Simulation summary

We ran r²SCAN+rVV10 on the reaction Ru(tmm)(CO)3 → C7H5O3Ru* + H* (by C-H scission; Ru(tmm)(CO)3 = tricarbonyl(trimethylenemethane)ruthenium) at a full inhibitor layer of acetic acid (bound by AcOH → C2H3O2* + ½ H2; 7.2 per nm²), less one molecule per cell, on clean (111) surface of platinum (simulation cell cross-section 1.67 nm²) and found that its Bader charge of the reacting C atom at the transition state is -0.18 e and its Bader charge of the reacting H atom at the transition state is 0.10 e. We ran r²SCAN+rVV10 on the reaction Ru(dmbd)(CO)3 → Ru(dmbd)(CO)2* + CO* (Ru(dmbd)(CO)3 = tricarbonyl(2,3-dimethylbutadiene)ruthenium) on Ru(0001), with a full layer of H in fcc hollows (1.01 nm² cell) (remark: the saddle may be that of another motion) and found that its Bader charge of the reacting C atom at the transition state is 0.97 e. When the reaction O-H* + acetone → O-(acetone·H)* on OH-terminated amorphous HfO2 (6.7 OH nm⁻²) (simulation cell cross-section 1.19 nm²) is calculated with r²SCAN+rVV10 (remark: one patch of a glass that a learned potential made), the Bader charge of the reacting C atom at the transition state is 1.03 e. When the reaction C8H20NSi* + H2 → SiMe2(nBu)(NMe2) + H* at a full inhibitor layer of butyl(dimethylamino)dimethylsilane (bound by SiMe2(nBu)(NMe2) → SiC8H20N* + ½ H2; 2.0 per nm²) on clean (110) surface of molybdenum (simulation cell cross-section 1.54 nm²) is calculated with r²SCAN+rVV10, the Bader charge of the reacting C atom at the transition state is -1.04 e and the Bader charge of the reacting N atom at the transition state is -1.45 e. When the reaction C8H20NSi* + H2O → SiMe2(nBu)(NMe2) + OH* at a full inhibitor layer of butyl(dimethylamino)dimethylsilane (bound by SiMe2(nBu)(NMe2) → SiC8H20N* + ½ H2; 1.3 per nm²) on bare Cu(111) (1.48 nm² cell) is calculated with r²SCAN+rVV10, the Bader charge of the reacting C atom at the transition state is -1.17 e, the Bader charge of the reacting N atom at the transition state is -1.42 e, the Bader charge of the reacting O atom at the transition state is -1.20 e and the Bader charge of the reacting H atom at the transition state is 0.51 e. We ran r²SCAN+rVV10 on the reaction Ru(tmm)(CO)3 → C7H5O3Ru* + H* (by C-H scission; Ru(tmm)(CO)3 = tricarbonyl(trimethylenemethane)ruthenium) on H-covered Co(0001) (1 ML, fcc sites) (simulation cell cross-section 0.84 nm²) and found that its Bader charge of the reacting C atom at the transition state is -0.29 e and its Bader charge of the reacting H atom at the transition state is -0.01 e. When the reaction O-[C6H11]* + MoO2Cl2 → O-MoOCl2(O[C6H11])* at a full inhibitor layer of 3-hexyne (bound by hexyne + H* → C6H11*; 2.7 per nm²), less one molecule per cell, on amorphous WO3 with 4.1 OH/nm² (model of the native oxide on W) (simulation cell cross-section 1.46 nm²) is calculated with r²SCAN+rVV10 (remark: one patch of a glass that a learned potential made), the Bader charge of the reacting C atom at the transition state is 0.78 e and the Bader charge of the reacting Mo atom at the transition state is 2.62 e. We ran r²SCAN+rVV10 on the reaction Ru(tmm)(CO)3 → C7H5O3Ru* + H* (by C-H scission; Ru(tmm)(CO)3 = tricarbonyl(trimethylenemethane)ruthenium) at a full inhibitor layer of aniline (bound by aniline → C6H6N* + ½ H2; 2.7 per nm²) on bare W(110) (1.48 nm² cell) (remark: an unconfirmed saddle) and found that its Bader charge of the reacting C atom at the transition state is -0.64 e and its Bader charge of the reacting H atom at the transition state is -0.11 e.